Calculated properties

1. Al2MoTi3 [No. 65]: DFT-LDA (remark: doubtful: it includes the strain energy of another functional's geometry) ΔEf -0.38 eV atom⁻¹
2. GeSi6C3 [R3m], at 3 GPa: r²SCAN+rVV10 (remark: doubtful: the cell's symmetry or starting geometry may have kept it from a lower structure) density of electronic states g(E) within roughly 0.2 eV on either side of the Fermi level 0.273 states/eV per atom
3. Ni3Ir8 [No. 12], +1.5% axial strain along [001] at fixed cross-section: r²SCAN ⟨dNN⟩ 2.653 Å, shortest Ni–neighbor distance in the first coordination shell 2.652 Å, largest Ni–ligand distance in the first coordination shell 2.732 Å
4. HfHgO3 [No. 148], P = 6 GPa: r²SCAN lattice constant a 5.554 Å, unit-cell edge length c 14.70 Å, theoretical density 10.83 g/cm3, ⟨dNN⟩ 2.072 Å, avg. NN distance at the Hg site (6 neighbors) 2.398 Å
5. Fe3Se [No. 63]: optB88-vdW (remark: doubtful: it includes the strain energy of another functional's geometry) ΔEf 0.16 eV atom⁻¹
6. Sc4PAsBi2 [No. 74], C2/m-type order, 46% pairs of dissimilar atoms: GGA-PBEsol atomic volume 22.3 A^3/atom
7. CuIrBa2O6 [No. 87], under biaxial strain of +2% in the (100) plane: GGA-PBEsol unit-cell edge length c 8.854 Å, theoretical density 7.758 g/cm3, ⟨dNN⟩ 2.105 Å, shortest Ba–neighbor distance in the first coordination shell 2.719 Å, largest Ba–ligand distance in the first coordination shell 3.140 Å, out-of-plane strain ε⊥ for the (100) orientation -1.500 %
8. B4P2AsSb [No. 156]: GGA-PBEsol polycrystalline shear modulus in the Voigt-Reuss-Hill approximation 112.4 GPa, isotropic Young's modulus in the Voigt–Reuss–Hill (VRH) scheme 266.1 GPa, single-crystal elastic constant C11 290.9 GPa, single-crystal elastic constant C12 87.08 GPa, single-crystal elastic constant C13 31.06 GPa, single-crystal elastic constant C33 383.6 GPa
9. W3Ge4 [No. 139]: HISS+SOC theoretical VBM–CBM gap 0.00 eV
10. Sn4InCa [No. 71], keeping the SrInSn4 lattice: r²SCAN density of electronic states g(E) within roughly 0.2 eV on either side of the Fermi level 0.398 states/eV per atom
11. Sc3PS2 [No. 15]: GGA-PBEsol density of electronic states g(E) within roughly 0.4 eV on either side of the Fermi level 0.407 states/eV per atom
12. Ga2In3As5 [No. 5], under biaxial strain of +1.2% in the (100) plane: r²SCAN theoretical minimum vertical band gap 0.194 eV